DFT results

At the RPBE//rev-vdW-DF2 level, acac* + NH3* → Hacac* + NH2* on Mo(111) (Hacac: acetylacetone (enol), acac: acetylacetonate) (remark: not checked against measurements) shows a reaction energy with each species adsorbed separately of 0.52 eV. At the optB88-vdW//rev-vdW-DF2 level, Ru(10-15): C2H2* → 2 CH* (remark: not checked against measurements) shows a reaction energy with each species adsorbed separately of -0.31 eV.